[PBE] Ag2P2Te3S3 in Cm (remark: doubtful: the cell and its end members may not have kept one structure): alloy formation enthalpy from the C2/m parent compounds AgPS₃ and AgPTe₃ = 34.62 meV per atom